Calculations on ordered In₀.₅Ga₀.₅Bi in P3m1 with r2SCAN yield a formation energy from the elements of -0.03 eV/atom. With PBEsol, we obtain for La2Cr2O3S2 in I4/mmm (remark: not the ground state) a density of states within about 0.2 eV of the Fermi energy of 0.498 states/eV per atom, a spin polarisation in the vicinity of the Fermi level of 12.33 % and a largest local spin magnetic moment μ_spin of 1.494 μ_B. Calculations on ordered Cs₀.₂₅Rb₀.₅K₀.₂₅F in Imm2 with HSE06 yield a V/N of 24.4 Å3/atom. With PBEsol, we obtain for O3-NaCoO₂ in R3̄m ((0001)-plane biaxial strain: -2%) (remark: doubtful) a relative change in the (0001) interplanar spacing of 1.494 %. With PET-OMAD-S (machine-learned potential), we obtain for La₂Ge₂Se in R3̄m (remark: without LO-TO splitting) a top zone-centre optical mode of 201 cm-1. Calculations on TaWMo₂S₈ in P3m1 ((0001)-plane biaxial strain: +0.5%) with HSE06+D3(BJ) yield a calculated E_gap of 0.00 eV. Calculations on Au₇Pt in Fm3̄m with PBEsol yield a room-temperature resistivity of 3.6 μΩ cm. Calculations on ordered MgSe₀.₂₅Te₀.₇₅ in Pm with r2SCAN yield a mean bond length between the Mg site and its 4 nearest neighbours of 2.746 Å. With AM05, we obtain for Au₃Sn₂In in P6̄m2 (remark: doubtful: it relaxed to a cell whose proportions differ from the given one's by over 8%) a V/N of 21.4 Å3/atom. Calculations on TaCu₃ in Pm3̄m with rev-vdW-DF2 yield a formation energy from the elements of 0.36 eV/atom. With optPBE-vdW, we obtain for In₃GaAl₂N₆ in P3m1 ((0001)-plane biaxial strain: +2.4%) a strain energy E_s of 13.22 meV/atom and an average in-plane stress (tensile positive) of 6.389 GPa. Calculations on plattnerite (PbO₂) with PBEsol yield a lowest zone-centre optic mode frequency (negative when imaginary) of -25.42 cm-1. With MACE-MPA-0 (machine-learned potential), we obtain for NbVMo₂ in Fm3̄m (remark: without LO-TO splitting) a top zone-centre optical mode of 235 cm-1. Calculations on ordered Mg₀.₂₅Hg₀.₅Zn₀.₂₅Se in R3m (uniaxial [0001] strain of +2.4%) with r2SCAN yield a strain energy E_s of 3.220 meV/atom and a uniaxial tensile stress (negative in compression) of 1.624 GPa. With PBEsol, we obtain for YPt₂Cu₃ in Imm2 a density of states within about 0.2 eV of the Fermi energy of 0.245 states/eV per atom, a G_VRH of 58.45 GPa, a VRH Young's modulus of 155.6 GPa, a free-carrier plasma energy averaged over all directions of 3.593 eV, a product of resistivity and electron mean free path, averaged over directions of 22.91 10⁻¹⁶ Ω m² and a Poisson's ratio from the Hill-averaged bulk and shear moduli of 0.331. With HSE12s, we obtain for Pd2InHf in Cmmm a density of states within about 0.4 eV of the Fermi energy of 0.365 states/eV per atom.